{"compound": "MoCuO4-III", "space_group": "P-1, triclinic", "method": "r2SCAN+U", "calculated density [g/cm^3]": 5.54, "signed distance to the hull of all other phases (positive above) [meV atom⁻¹]": -12}
{"compound": "rhombohedral Al4Si4C7", "space_group": "R-3m, rhombohedral", "method": "the RPA on formation and cohesion (on r2SCAN's orbitals)", "formation energy from exact exchange plus RPA correlation (EXX+RPA) [eV per atom]": -0.25, "cohesive energy in the random-phase approximation [eV per atom]": 5.61}
{"compound": "Mn2VTe5", "space_group": "P-1", "method": "r2SCAN+rVV10", "formation energy from the elements [eV per atom]": -0.48}
{"compound": "orthorhombic NbVO5 (niobium vanadium oxide)", "space_group": "Pnma, orthorhombic", "method": "r2SCAN+rVV10", "formation energy from the elements [eV per atom]": -2.73}
{"compound": "monoclinic Mg6Ni3Fe2O12 (magnesium nickel iron oxide)", "space_group": "C2/m, monoclinic", "method": "r2SCAN+U", "calculated density [g/cm^3]": 4.72, "signed distance to the hull of all other phases (positive above) [meV atom⁻¹]": 19}
{"compound": "orthorhombic MoNi3P5 (molybdenum nickel phosphide)", "space_group": "Pmn21, orthorhombic", "method": "r2SCAN+rVV10", "formation energy from the elements [eV per atom]": -0.48}
{"compound": "hexagonal-diamond Ge", "space_group": "P63/mmc, hexagonal", "method": "G0W0@HSE06 with spin-orbit coupling", "E_inv (G0W0, negative for inverted bands) [eV]": 0.48, "class margin from G₀W₀ quasiparticle energies [eV]": 0.48, "lasting inversion energy from one-shot GW [eV]": 0.48}
{"compound": "SrAcFeTaO6", "space_group": "P1", "method": "r2SCAN+U", "reaction energy for O2 evolution [eV per molecule]": 6.65, "first-stage gravimetric O2 release capacity [%]": 1.6}
{"compound": "SrMo8O24", "space_group": "Pm-3", "method": "r2SCAN", "magnetic moment per atom [Bohr magnetons per atom]": 0.00}
{"compound": "Y5C2As4", "space_group": "C2/m", "method": "r2SCAN+rVV10", "average volume per atom [A^3/atom]": 21.7}
{"compound": "trigonal SrMgZnP2 (strontium magnesium zinc phosphide)", "space_group": "P3m1, trigonal", "method": "LAK", "calculated electronic band gap [eV]": 1.82}
{"compound": "cubic intermetallic Li2Fe3Pd3Ga8", "space_group": "Pm-3m, cubic", "method": "r2SCAN", "formation energy from the elements [eV per atom]": -0.27}
{"compound": "Ca2SnS4", "space_group": "P21/m", "method": "r2SCAN+rVV10", "shear modulus μ [GPa]": 28, "tensile modulus [GPa]": 72}
{"compound": "cubic LaMn3V4O12 (lanthanum manganese vanadium oxide)", "space_group": "Im-3, cubic", "method": "r2SCAN+U", "average volume per atom [A^3/atom]": 10.5}
{"compound": "Co7(CO3)(P2O7)3", "space_group": "P-1", "method": "r2SCAN+U", "remark": "the crystal is unstable", "reaction energy for O2 evolution [eV per molecule]": 3.56}
{"compound": "cubic MnTe2 (manganese telluride)", "space_group": "Fd-3m, cubic", "system": "(100) surface plane", "method": "r2SCAN", "surface energy σ [J/m2]": 0.34}